Calculated properties

O₁₁Pb₉Ti (P4)
functional: r2SCAN
r2SCAN electronic dielectric constant: 6.16

AlFe₄Ir₃(001) surface (Immm), slab: large
functional: r2SCAN
ΔE_O* (r2SCAN): -0.19 eV